DFT results

r²SCAN run on Mn substituting for Ti at the coincidence interface of C54 TiSi2(001) with Ta-terminated WC-type TaN(0001), ground-state site, one solute per 1.38 nm², 7:19 surface-cell ratio, relative rotation 4.2°, TaN under -1.2% and -1.8% strain, lattice constants a < b < c (remark: an idealized interface, with no sites tried inside the TaN; the host has moments that may be an artifact) finished: shortest Mn-Si distance from the solute = 2.37 Å, shortest Mn-Ta distance from the solute = 2.70 Å, shortest Mn-Ti distance from the solute = 3.04 Å, Bader charge of the Mn solute = 0.12 e, Hirshfeld magnetic moment of the Mn solute = 2.31 μB, Voronoi volume of the Mn solute = 14.1 Å³